Calculated properties

formula	symmetry	case	theory	remark	result
Sr2NiPt3Al4	P-4m2	(001) surface, ending in half a plane of Sr over Pt	r²SCAN	-	work function Φ 2.25 eV
α-quartz GeO2	P3121	Hf on Ge's site next to N on O's site	HSE	the host may rearrange around Hf_Ge–N_O(+2)	double donor level (2+/+) above Ev 1.67 eV; double donor level (2+/+) below Ec 3.79 eV
As₄BeSi₂Zn	I-4	-	r²SCAN	-	convex hull distance ΔE_hull 10 meV atom⁻¹; cohesive energy (E_coh) 3.54 eV atom⁻¹; crystal density 4.43 g/cc
IrV₃O₉ (iridium vanadium oxide)	C2/c	(10-1) surface plane, terminated by O over O, from the bulk band edges	HSE	-	VBM depth below vacuum 7.59 eV